compound  space group  case  theory  remark  result
ordered Ge₃Sn₀.₅Si₁.₅C₃  Pm  +2% (001) biaxial strain  r²SCAN  doubtful: two programs disagree under PBEsol  electron effective mass 0.31 mₑ
TaSiAs  P3112  -  HSE06  doubtful: the average over energy may be far from the value at the Fermi level itself, and can even change the other way  near-Fermi-level density of states (DOS, window half-width ≈ 0.2 eV) 0.367 states/eV per atom
Sr₃Zn₆Al₃PbGe₂  Fmm2  -  PET-OMat-S (machine-learned potential)  -  formation energy per atom -0.3 eV atom⁻¹
ZnPb₂SnTe₄ (zinc lead tin telluride)  P2/m  -  HISS  -  computed bandgap energy 0.0 eV
Y₄BiS₃ (yttrium bismuth sulfide)  I4/mmm  -  PBEsol  -  near-Fermi-level density of states (DOS, window half-width ≈ 0.2 eV) 0.426 states/eV per atom; Hill-averaged shear modulus G_H 41.57 GPa; E_VRH 107.2 GPa; C11 207.0 GPa; C12 21.04 GPa; C13 22.06 GPa
Cu-Pt-Ni-Al compound CuPtNi₂Al₂  Amm2  -0.8% strain applied along the [001] axis  PET-OMat-S (machine-learned potential)  -  energy relative to the unstrained structure 0.313 meV per atom; longitudinal stress in uniaxial tension (+) or compression (−) -0.925 GPa
ScLaSe₃ (scandium lanthanum selenide)  P2₁/m  -  HSE06  -  softest optical mode frequency at q = 0 (negative if unstable) 33.31 cm-1
CuPt-ordered InAs₀.₅Sb₀.₅  R3m  -  r²SCAN  -  calculated density 5.557 g/cc; ⟨d_NN⟩ 2.697 Å; cell length a 4.481 Å; unit cell dimension c 21.98 Å; shortest distance between indium and a neighbouring atom 2.647 Å
La-Au-Al-Ga compound La₃Au₃Al₄Ga₂  Cm  +1.8% shear, axes [001] and [010]  PET-OMat-S (machine-learned potential)  -  energy relative to the unstrained structure 0.586 meV per atom; shearing stress 0.476 GPa
SrNiF₄ (strontium nickel fluoride)  Cmcm  in the SrHgF₄ lattice  WC  -  maximum site-projected spin moment 1.742 Bohr magnetons
CsCN  Pmmn  -  LDA  -  atomic volume 28 Å³/atom
Ba-Cd-Pt compound BaCdPt  P4/nmm  +2.4% (001) biaxial strain  PBEsol  -  atomic volume 27 Å³/atom
CsIO₃  R3m  -2.4% (0001) biaxial strain  BLYP  without LO-TO splitting  highest optical phonon frequency at Γ 641 cm-1
ordered RuAsTe₀.₅Se₀.₅  P1̄  under 2 GPa pressure  r2SCAN0  -  computed bandgap energy 2.5 eV
Sr₂CdO₃ (strontium cadmium oxide)  I4/mmm  -  HSE06  -  computed bandgap energy 2.8 eV
Ti4ZnRh  P4/nmm  at 4 GPa  vdW-DF-cx  -  near-Fermi-level density of states (DOS, window half-width ≈ 0.4 eV) 0.723 states/eV per atom
Li2CdPbO4  P2/m  -  TPSSh  -  computed direct gap E_g,dir 1.657 eV
Ru-Ni-Al compound Ru₂NiAl₂  I4mm  -  HSE06  doubtful: it includes the strain energy of another functional's geometry  formation energy per atom -0.5 eV atom⁻¹
ordered Hg₀.₇₅Zn₀.₂₅S₀.₅Se₀.₅  Cmm2  -  r2SCANh  -  computed bandgap energy 0.6 eV
BaCrO₄ (barium chromium oxide)  I4₁/a  under 5 GPa pressure  r²SCAN  -  electron effective mass 3.50 mₑ
Hf3Mo2C2N3  R3m  -  LDA  -  computed bandgap energy 0.0 eV
VMnIr2  P4/mmm  -  PBEsol  doubtful  bulk elastic modulus 290 GPa
MgV2O4  Cmcm  -  PBEsol  -  magnetization M 0.4 μB/atom
Fe6PtNi  Fm-3m  -  PBEsol  -  atomic volume 12 Å³/atom